{"compound": "C9H8ClNO3", "space_group": "P-1", "method": "rVV10", "remark": "doubtful", "hole eff. mass (directional harmonic avg.) [m0]": 4.579}
{"compound": "La2TaNbO8", "space_group": "C2", "system": "+1.6% biaxial strain in the (100) plane, other dimensions held", "method": "DFT (PBEsol)", "remark": "doubtful", "hole eff. mass (directional harmonic avg.) [m0]": 1.923}
{"compound": "C4H4Cl2", "space_group": "P-1", "system": "P = 4.5 GPa", "method": "rSCAN", "remark": "doubtful", "hole eff. mass (directional harmonic avg.) [m0]": 1.838}
{"compound": "C22H10Cl4N2", "space_group": "P-1", "system": "P = 2 GPa", "method": "HSE06+D3(BJ)", "remark": "doubtful", "hole eff. mass (directional harmonic avg.) [m0]": 1.802}
{"compound": "Ba2CeSnO6", "space_group": "Fm-3m", "method": "r2SCAN meta-GGA", "remark": "doubtful", "hole eff. mass (directional harmonic avg.) [m0]": 1.596}
{"compound": "MgZnGa4O8", "space_group": "Amm2", "method": "DFT (PBEsol)", "hole eff. mass (directional harmonic avg.) [m0]": 1.860, "median photon energy of the optical transitions [eV]": 8.979}
{"compound": "BiAs7S12", "space_group": "Pm", "method": "N12", "remark": "doubtful", "hole eff. mass (directional harmonic avg.) [m0]": 1.775}
{"compound": "cesium hexafluoroscandate (Cs3ScF6)", "space_group": "Fm-3m", "method": "PBEsol+U", "remark": "doubtful", "hole eff. mass (directional harmonic avg.) [m0]": 1.740}
{"compound": "HAlSeO5", "space_group": "C2/c", "method": "PBEsol+D3(BJ)", "remark": "doubtful", "hole eff. mass (directional harmonic avg.) [m0]": 2.598}
{"compound": "Pb2HgS2Cl2", "space_group": "C2/m", "method": "DFT (PBEsol)", "remark": "doubtful", "hole eff. mass (directional harmonic avg.) [m0]": 2.136}
{"compound": "Sr4BaO5", "space_group": "I4/m", "method": "MVS", "remark": "doubtful", "hole eff. mass (directional harmonic avg.) [m0]": 0.918}
{"compound": "Cd5Zn3S7Te", "space_group": "Cm", "method": "r2SCAN meta-GGA", "hole eff. mass (directional harmonic avg.) [m0]": 0.443}
{"compound": "LiBaSrO6At", "space_group": "F-43m", "method": "MN15-L", "remark": "doubtful", "hole eff. mass (directional harmonic avg.) [m0]": 1.276}
{"compound": "strontium nickel niobate (Sr3NiNb2O9)", "space_group": "P-3m1", "method": "optB88-vdW", "hole eff. mass (directional harmonic avg.) [m0]": 1.119, "maximum local spin moment [μ_B]": 1.553}
{"compound": "C20H28Se4", "space_group": "P-1", "method": "r²SCAN+D3(BJ)", "hole eff. mass (directional harmonic avg.) [m0]": 1.207}
{"compound": "Al4PAsSb2", "space_group": "Cm", "method": "r2SCAN meta-GGA", "hole eff. mass (directional harmonic avg.) [m0]": 0.252}
{"compound": "YCoZn4", "space_group": "F-43m", "system": "at 10 GPa", "method": "rSCAN", "hole eff. mass (directional harmonic avg.) [m0]": 0.215}
{"compound": "HgBe3S3Se", "space_group": "Pmm2", "method": "DFT (PBEsol)", "hole eff. mass (directional harmonic avg.) [m0]": 0.443, "GH [GPa]": 42.90, "Young's modulus E in the Hill approximation [GPa]": 109.6, "Poisson's ratio (Voigt–Reuss–Hill average)": 0.277, "polycrystalline longitudinal elastic wave velocity vl [km s⁻¹]": 5.358}
{"compound": "MgHg2Zn3Te6", "space_group": "Pmm2", "system": "P = 1 GPa", "method": "PBEsol+D3", "hole eff. mass (directional harmonic avg.) [m0]": 0.176}
{"compound": "K4Pt2Te3Se", "space_group": "Cm", "system": "(100)-plane biaxial strain: -0.8%", "method": "TASK", "hole eff. mass (directional harmonic avg.) [m0]": 1.585}
{"compound": "YLuH2O2S2", "space_group": "Pm", "method": "BLYP", "hole eff. mass (directional harmonic avg.) [m0]": 0.982}
{"compound": "monoclinic indium niobate", "system": "(001)-plane biaxial strain: +2%", "method": "MGGAC", "hole eff. mass (directional harmonic avg.) [m0]": 2.039}
{"compound": "chalcopyrite copper aluminum sulfide", "system": "(001)-plane biaxial strain: -1%", "measured": "unstrained CuAlS2 (I-42d): hole mass = 1.1 m_e (single crystal, heavy holes, topmost valence band V1, from exciton translation mass 1.0-1.3, exciton reflectivity analysis)", "method": "DFT (PBEsol)", "hole eff. mass (directional harmonic avg.) [m0]": 0.658, "strain energy per atom [meV per atom]": 1.185, "average in-plane normal stress (+ tensile, − compressive) [GPa]": -0.994}
{"compound": "germanium-III", "measured": "Ge (Fd-3m): hole mass = 0.28 m_e (298 K)", "method": "r²SCAN+rVV10", "hole eff. mass (directional harmonic avg.) [m0]": 0.302}